Calculated properties

When the (10-12) surface of TiVB4 in P6/mmm is calculated with r²SCAN, the work function is 4.52 eV.